{"formula": "monoclinic Al2 Rh1 Ru1", "sg": "Pm", "xc": "DFT (r2SCAN)", "shortest distance from Rh to another atom [Å]": 2.563}